Relaxed structures from a DFT study of interstitial H at the Si core of the 90° Shockley partial in SiC (F-43m)

They can include metastable forms and reference structures, such as a clean host or a free molecule. Learned potentials proposed many of the starting structures, and made any amorphous part.

The defect in the dipole's cell (C288HSi288, charge -3), relaxed in r2SCAN:
577
Lattice="15.0888 -15.1411 0.0158 16.9147 15.1411 -0.0209 0 0 12.3218" pbc="T T T"
Si 17.457 -12.286 0.013
C 12.052 -10.418 0.011
C 17.392 -10.399 0.009
Si 13.834 -9.778 0.01
C 8.444 -7.88 0.018
C 13.822 -7.888 0.007
Si 15.606 -7.253 0.006
C 15.644 -5.369 0.004
C 20.924 -5.378 0.006
Si 22.695 -4.785 0.022
Si 6.606 -4.69 0.012
Si 12.097 -4.718 0.003
Si 17.428 -4.732 0.002
C 22.752 -2.899 0.023
C 27.846 -2.921 0.007
C 6.525 -2.803 0.007
C 12.21 -2.839 0.003
Si 2.877 -2.195 0.011
Si 14.042 -2.201 0.002
C 2.614 -0.308 0.032
C 14.327 -0.322 0.006
Si 0.812 0.32 0.004
Si 6.048 0.36 0.031
Si 10.863 0.472 0.047
C 16.289 2.209 -0.003
C 27.265 2.156 0.006
Si 18.085 2.84 -0.006
Si 29.041 2.829 -0.005
Si 12.819 2.877 -0.006
C 18.16 4.734 0
C 23.551 4.685 0.029
C 12.868 4.753 0.002
Si 25.351 5.335 0.006
Si 14.63 5.365 0.001
Si 19.953 5.354 0.004
C 9.338 7.241 -0.002
C 14.638 7.249 0.005
C 19.971 7.255 0.002
Si 11.103 7.845 0.019
Si 16.403 7.881 -0.001
Si 21.76 7.891 0.007
C 11.081 9.711 0.047
C 16.365 9.771 -0.004
C 21.734 9.792 -0.003
Si 12.827 10.349 0.005
Si 18.13 10.407 -0.007
C 18.031 12.297 -0.014
Si 14.47 12.904 -0.017
Si 23.54 2.759 0.065
Si 24.52 -2.325 0.171
C 25.058 -0.5 0.606
Si 8.801 0.501 1.216
C 26.593 -0.497 1.317
C 13.049 -12.938 1.548
C 14.736 -10.41 1.549
C 20.026 -10.365 1.535
Si 16.504 -9.771 1.548
C 11.13 -7.889 1.547
C 16.488 -7.888 1.546
C 21.771 -7.876 1.541
Si 12.93 -7.254 1.549
Si 18.258 -7.248 1.544
C 12.969 -5.361 1.548
C 18.29 -5.37 1.543
C 7.552 -5.296 1.549
Si 9.372 -4.656 1.512
Si 14.773 -4.731 1.545
Si 20.061 -4.749 1.545
C 20.149 -2.867 1.538
C 14.887 -2.844 1.547
C 9.412 -2.735 1.456
Si 16.698 -2.205 1.539
Si 11.348 -2.148 1.518
C 22.176 -0.38 1.49
C 16.953 -0.32 1.527
Si 13.497 0.317 1.543
Si 18.767 0.311 1.498
Si 30.173 0.31 1.512
C 3.253 2.228 1.538
C 13.651 2.213 1.536
C 18.968 2.202 1.528
C 8.437 2.33 1.477
Si 15.428 2.84 1.537
Si 20.795 2.806 1.533
Si 4.978 2.904 1.52
Si 10.198 2.925 1.517
C 15.499 4.732 1.541
C 20.851 4.712 1.543
C 26.244 4.666 1.54
C 10.219 4.786 1.537
Si 6.693 5.407 1.512
Si 11.989 5.368 1.542
Si 17.278 5.362 1.54
C 17.293 7.257 1.54
C 22.67 7.255 1.55
Si 13.749 7.864 1.546
Si 19.074 7.889 1.541
C 13.715 9.744 1.548
C 19.042 9.786 1.536
Si 15.464 10.389 1.536
Si 20.824 10.431 1.536
C 15.371 12.277 1.524
Si 17.11 12.928 1.524
C 16.886 14.819 1.519
Si 14.812 -12.297 1.551
Si 11.129 -9.802 1.552
Si 23.543 -7.295 1.551
Si 7.547 -7.227 1.559
C 23.54 -5.445 1.559
Si 25.289 -4.842 1.625
C 3.823 -2.814 1.557
Si 21.92 -2.269 1.553
Si 26.964 -2.334 1.554
Si 5.611 -2.139 1.569
C 5.311 -0.255 1.623
C 11.75 -0.301 1.553
Si 3.475 0.341 1.569
Si 26.264 2.729 1.553
Si 22.655 5.332 1.568
C 11.989 7.236 1.555
C 25.263 -2.998 1.715
C 24.383 2.109 1.656
Si 23.919 0.233 1.868
C 9.095 -0.282 2.927
Si 8.608 -2.104 3.028
C 29.278 -0.34 3.012
Si 21.34 0.271 3.019
Si 27.401 0.263 2.964
Si 7.574 2.952 3.019
C 7.574 4.808 3.048
C 15.71 -12.929 3.091
Si 17.461 -12.287 3.095
C 12.048 -10.425 3.089
C 17.391 -10.404 3.089
Si 13.832 -9.783 3.088
Si 19.146 -9.758 3.084
C 8.443 -7.884 3.097
C 13.822 -7.893 3.087
C 19.127 -7.887 3.084
Si 15.605 -7.256 3.085
Si 20.89 -7.269 3.082
Si 10.239 -7.228 3.085
C 15.645 -5.371 3.083
C 20.9 -5.413 3.085
C 10.26 -5.306 3.072
Si 22.664 -4.844 3.092
Si 12.084 -4.705 3.085
Si 17.429 -4.732 3.082
Si 6.657 -4.634 3.094
C 22.676 -3.018 3.089
C 17.539 -2.851 3.079
C 27.848 -2.908 3.102
C 12.17 -2.811 3.092
C 6.645 -2.668 3.094
Si 2.868 -2.198 3.091
Si 14.029 -2.193 3.086
Si 19.322 -2.22 3.076
C 2.616 -0.308 3.093
C 14.303 -0.314 3.102
C 19.554 -0.333 3.056
Si 0.82 0.321 3.074
Si 10.877 0.338 3.071
Si 16.108 0.316 3.08
C 11.016 2.232 3.058
C 16.291 2.209 3.075
C 21.662 2.16 3.096
C 27.241 2.161 3.065
C 5.816 2.353 3.074
Si 12.792 2.842 3.071
Si 18.089 2.838 3.071
Si 29.029 2.819 3.061
C 12.849 4.729 3.082
C 18.164 4.735 3.077
C 23.549 4.684 3.129
Si 25.351 5.331 3.087
Si 9.343 5.392 3.072
Si 14.622 5.354 3.08
Si 19.96 5.357 3.082
C 9.337 7.249 3.082
C 14.631 7.24 3.084
C 19.98 7.265 3.08
Si 11.107 7.84 3.101
Si 16.399 7.877 3.08
Si 21.774 7.905 3.085
C 11.09 9.695 3.129
C 16.361 9.767 3.077
C 21.764 9.83 3.076
Si 12.826 10.352 3.094
Si 18.126 10.403 3.074
C 18.025 12.293 3.066
Si 14.465 12.912 3.056
Si 6.013 0.5 3.216
Si 23.53 2.761 3.185
Si 24.355 -2.349 3.267
C 23.851 -0.516 3.729
Si 8.105 0.506 4.263
C 22.311 -0.5 4.403
C 26.736 -0.384 4.549
C 13.034 -12.942 4.624
Si 14.805 -12.302 4.63
C 14.731 -10.414 4.63
C 20.025 -10.363 4.633
Si 11.147 -9.78 4.631
Si 16.501 -9.774 4.629
C 11.139 -7.877 4.624
C 16.485 -7.891 4.626
C 21.773 -7.877 4.623
Si 18.254 -7.252 4.624
Si 23.544 -7.286 4.638
Si 7.546 -7.229 4.638
Si 12.934 -7.249 4.624
C 12.973 -5.358 4.62
C 18.285 -5.376 4.623
C 23.542 -5.43 4.645
C 7.552 -5.3 4.634
Si 20.055 -4.761 4.622
Si 9.37 -4.663 4.624
Si 14.775 -4.731 4.623
C 20.136 -2.89 4.619
C 3.807 -2.831 4.625
C 14.89 -2.847 4.619
C 9.407 -2.739 4.623
Si 21.903 -2.325 4.611
Si 26.959 -2.276 4.632
Si 11.306 -2.155 4.648
Si 16.699 -2.205 4.617
Si 5.579 -2.143 4.631
C 16.948 -0.321 4.616
Si 13.447 0.331 4.639
Si 18.745 0.315 4.601
Si 30.151 0.307 4.572
C 3.249 2.228 4.625
C 13.642 2.217 4.618
C 18.955 2.206 4.615
C 8.434 2.321 4.553
Si 15.428 2.838 4.615
Si 20.776 2.821 4.62
Si 26.335 2.808 4.638
Si 4.977 2.909 4.625
Si 10.196 2.89 4.597
C 15.498 4.731 4.62
C 20.844 4.723 4.627
C 26.278 4.71 4.622
C 10.215 4.761 4.609
Si 22.648 5.343 4.648
Si 6.696 5.402 4.597
Si 11.985 5.359 4.625
Si 17.279 5.36 4.618
C 11.987 7.23 4.638
C 17.292 7.254 4.62
C 22.667 7.261 4.631
Si 13.749 7.859 4.626
Si 19.073 7.884 4.62
C 13.717 9.736 4.627
C 19.039 9.78 4.614
Si 15.463 10.391 4.616
Si 20.819 10.422 4.615
C 15.369 12.282 4.603
Si 17.11 12.929 4.603
C 16.885 14.821 4.587
Si 25.298 -4.831 4.684
C 25.278 -2.978 4.74
C 5.161 -0.282 4.687
C 11.589 -0.272 4.683
Si 3.418 0.333 4.65
C 24.556 2.141 4.742
Si 24.988 0.259 4.954
C 7.821 -0.283 5.967
Si 21.513 0.262 6.048
Si 8.328 -2.136 6.098
C 19.644 -0.337 6.099
C 29.36 -0.343 6.128
Si 16.104 0.319 6.147
Si 27.566 0.262 6.082
C 21.693 2.161 6.137
C 5.87 2.256 6.148
Si 7.588 2.931 6.108
C 7.575 4.79 6.13
Si 9.345 5.379 6.15
C 18.03 12.297 6.147
Si 14.47 12.903 6.144
C 15.704 -12.93 6.172
Si 17.456 -12.286 6.175
C 12.052 -10.418 6.172
C 17.391 -10.399 6.17
Si 13.834 -9.779 6.171
Si 19.145 -9.742 6.165
C 8.444 -7.882 6.178
C 13.822 -7.889 6.167
C 19.132 -7.869 6.164
Si 15.606 -7.254 6.166
Si 10.242 -7.24 6.165
Si 20.9 -7.249 6.162
C 15.645 -5.37 6.164
C 20.923 -5.377 6.166
C 10.275 -5.333 6.152
Si 22.695 -4.785 6.182
Si 6.606 -4.692 6.174
Si 12.095 -4.717 6.161
Si 17.429 -4.732 6.163
C 22.752 -2.899 6.184
C 27.846 -2.922 6.168
C 6.527 -2.802 6.17
C 12.202 -2.83 6.157
C 17.541 -2.847 6.158
Si 2.877 -2.195 6.175
Si 14.04 -2.203 6.159
Si 19.334 -2.217 6.15
C 2.613 -0.309 6.197
C 14.308 -0.319 6.157
Si 0.811 0.319 6.168
Si 6.05 0.358 6.187
C 16.285 2.21 6.157
C 27.265 2.155 6.167
C 11.073 2.338 6.154
Si 18.084 2.84 6.154
Si 23.54 2.758 6.225
Si 29.04 2.829 6.156
Si 12.828 2.887 6.16
C 18.159 4.735 6.161
C 23.551 4.685 6.19
C 12.869 4.758 6.166
Si 25.351 5.335 6.167
Si 14.633 5.368 6.163
Si 19.953 5.354 6.165
C 9.339 7.237 6.158
C 14.638 7.25 6.166
C 19.97 7.255 6.163
Si 11.104 7.844 6.18
Si 16.403 7.882 6.161
Si 21.76 7.89 6.168
C 11.081 9.709 6.208
C 16.365 9.772 6.157
C 21.734 9.792 6.158
Si 12.827 10.348 6.167
Si 18.13 10.407 6.154
Si 24.52 -2.325 6.332
Si 10.921 0.487 6.295
C 25.058 -0.501 6.767
Si 8.818 0.496 7.332
C 26.593 -0.497 7.478
C 9.415 -2.74 7.611
C 8.446 2.316 7.631
C 13.049 -12.938 7.709
Si 14.812 -12.297 7.713
C 14.735 -10.41 7.711
C 20.027 -10.367 7.692
Si 11.129 -9.802 7.713
Si 16.504 -9.771 7.71
C 11.129 -7.889 7.709
C 16.488 -7.888 7.707
C 21.77 -7.877 7.696
Si 12.93 -7.256 7.708
Si 23.543 -7.295 7.711
Si 7.547 -7.228 7.72
Si 18.257 -7.248 7.705
C 12.969 -5.363 7.704
C 18.289 -5.37 7.703
C 23.54 -5.445 7.719
C 7.553 -5.297 7.71
Si 9.373 -4.66 7.671
Si 14.774 -4.732 7.703
Si 20.061 -4.748 7.706
C 20.149 -2.867 7.699
C 3.825 -2.813 7.718
C 14.888 -2.845 7.702
Si 21.92 -2.269 7.713
Si 26.964 -2.334 7.716
Si 11.348 -2.154 7.683
Si 16.7 -2.205 7.696
Si 5.614 -2.138 7.734
C 22.175 -0.38 7.65
C 11.773 -0.301 7.743
C 16.957 -0.32 7.678
Si 3.49 0.34 7.731
Si 13.518 0.319 7.716
Si 18.769 0.311 7.653
Si 30.173 0.31 7.674
C 3.255 2.227 7.695
C 13.653 2.215 7.702
C 18.969 2.202 7.687
Si 26.264 2.729 7.714
Si 15.431 2.842 7.701
Si 20.795 2.806 7.693
Si 4.98 2.899 7.683
Si 10.201 2.93 7.693
C 15.5 4.734 7.702
C 20.852 4.713 7.703
C 26.244 4.666 7.701
C 10.22 4.787 7.702
Si 22.656 5.332 7.729
Si 6.693 5.407 7.668
Si 11.991 5.369 7.707
Si 17.28 5.363 7.701
C 11.989 7.237 7.718
C 17.294 7.258 7.702
C 22.67 7.255 7.711
Si 13.749 7.864 7.708
Si 19.075 7.889 7.702
C 13.715 9.744 7.71
C 19.043 9.787 7.697
Si 15.464 10.39 7.698
Si 20.825 10.432 7.698
C 15.371 12.277 7.686
Si 17.11 12.928 7.686
C 16.886 14.819 7.682
Si 25.289 -4.842 7.786
C 5.333 -0.255 7.783
C 24.383 2.109 7.817
C 25.263 -2.998 7.876
Si 23.918 0.234 8.028
C 9.102 -0.284 9.029
Si 27.401 0.263 9.125
C 17.392 -10.404 9.249
Si 13.832 -9.783 9.249
Si 19.148 -9.76 9.244
C 13.822 -7.893 9.247
C 19.128 -7.888 9.244
Si 15.605 -7.256 9.246
Si 20.891 -7.27 9.241
Si 10.238 -7.226 9.247
C 15.645 -5.371 9.244
C 20.9 -5.413 9.245
C 10.26 -5.303 9.234
Si 12.087 -4.71 9.242
Si 17.428 -4.732 9.242
C 22.675 -3.018 9.249
C 12.18 -2.824 9.243
C 17.538 -2.849 9.238
Si 14.038 -2.195 9.243
Si 19.322 -2.22 9.236
Si 8.613 -2.091 9.184
C 19.553 -0.333 9.215
C 29.278 -0.34 9.173
Si 0.825 0.321 9.233
Si 16.127 0.315 9.236
Si 21.34 0.271 9.179
C 11.012 2.223 9.233
C 16.297 2.209 9.236
C 27.241 2.161 9.226
C 5.814 2.348 9.23
Si 12.791 2.837 9.243
Si 18.093 2.839 9.232
Si 29.029 2.819 9.222
Si 7.561 2.954 9.177
C 12.849 4.726 9.245
C 18.166 4.736 9.238
C 7.572 4.814 9.197
Si 25.351 5.331 9.248
Si 9.339 5.396 9.235
Si 14.622 5.352 9.243
Si 19.961 5.358 9.243
C 14.631 7.239 9.246
C 9.336 7.253 9.242
C 19.98 7.266 9.241
Si 16.399 7.877 9.241
Si 21.775 7.907 9.246
C 16.362 9.767 9.238
C 21.766 9.831 9.237
Si 18.127 10.404 9.235
C 18.026 12.294 9.227
Si 14.465 12.913 9.218
C 15.712 -12.929 9.251
Si 17.465 -12.288 9.255
C 12.048 -10.425 9.251
C 8.444 -7.883 9.258
Si 22.664 -4.844 9.253
Si 6.659 -4.63 9.256
C 27.848 -2.907 9.263
C 6.647 -2.669 9.255
Si 2.871 -2.198 9.252
C 2.623 -0.308 9.251
C 14.341 -0.318 9.252
Si 10.894 0.32 9.272
C 21.663 2.16 9.256
Si 23.53 2.761 9.346
C 23.549 4.684 9.29
Si 11.106 7.841 9.263
C 11.09 9.696 9.29
Si 12.826 10.352 9.255
Si 24.355 -2.349 9.428
Si 6.082 0.494 9.392
C 23.85 -0.515 9.89
Si 8.254 0.53 10.488
C 22.309 -0.5 10.564
C 26.736 -0.384 10.709
Si 30.153 0.307 10.732
C 8.396 2.391 10.709
C 16.887 14.822 10.746
C 13.035 -12.942 10.784
Si 14.806 -12.302 10.79
C 14.732 -10.413 10.791
C 20.027 -10.364 10.793
Si 11.147 -9.779 10.792
Si 16.502 -9.774 10.789
C 11.139 -7.876 10.786
C 16.486 -7.89 10.787
C 21.774 -7.877 10.782
Si 18.255 -7.252 10.784
Si 23.544 -7.285 10.798
Si 7.548 -7.226 10.799
Si 12.935 -7.249 10.785
C 12.973 -5.36 10.781
C 18.284 -5.376 10.784
C 23.542 -5.428 10.805
C 7.555 -5.296 10.795
Si 20.055 -4.761 10.783
Si 25.298 -4.83 10.845
Si 14.775 -4.73 10.784
Si 9.373 -4.649 10.786
C 20.135 -2.89 10.78
C 3.81 -2.83 10.786
C 14.891 -2.847 10.782
C 9.415 -2.716 10.787
Si 21.902 -2.325 10.772
Si 26.959 -2.276 10.793
Si 11.342 -2.158 10.806
Si 16.7 -2.204 10.779
Si 5.584 -2.138 10.791
C 5.173 -0.279 10.846
C 11.715 -0.318 10.828
C 16.954 -0.32 10.78
Si 3.432 0.334 10.806
Si 13.49 0.31 10.795
Si 18.748 0.315 10.763
C 3.25 2.227 10.785
C 13.65 2.207 10.779
C 18.957 2.207 10.777
Si 15.43 2.836 10.776
Si 20.777 2.821 10.782
Si 26.335 2.808 10.799
Si 4.979 2.904 10.781
Si 10.176 2.896 10.764
C 15.5 4.73 10.781
C 20.845 4.723 10.788
C 26.278 4.711 10.784
C 10.214 4.771 10.768
Si 22.649 5.344 10.809
Si 6.697 5.402 10.756
Si 11.983 5.361 10.786
Si 17.279 5.36 10.779
C 11.988 7.232 10.799
C 17.293 7.254 10.781
C 22.668 7.263 10.792
Si 13.749 7.859 10.787
Si 19.074 7.885 10.781
C 13.717 9.737 10.788
C 19.04 9.781 10.775
Si 15.464 10.391 10.777
Si 20.82 10.424 10.776
C 15.37 12.283 10.764
Si 17.111 12.929 10.764
C 25.278 -2.977 10.901
C 24.556 2.141 10.903
Si 24.987 0.259 11.115
H 9.719 0.556 11.178
C 7.787 -0.28 12.192
Si 21.512 0.262 12.21
Si 27.566 0.262 12.243
C 15.705 -12.929 12.333
Si 19.146 -9.742 12.325
C 19.133 -7.869 12.325
Si 20.902 -7.251 12.324
Si 10.241 -7.237 12.326
C 10.274 -5.328 12.314
C 17.54 -2.846 12.321
Si 19.333 -2.217 12.312
Si 8.322 -2.118 12.27
C 19.643 -0.336 12.263
C 29.361 -0.343 12.288
Si 16.11 0.318 12.315
C 21.693 2.161 12.298
C 5.862 2.259 12.315
C 11.065 2.336 12.307
Si 7.575 2.944 12.27
C 7.57 4.802 12.298
Si 9.342 5.382 12.309
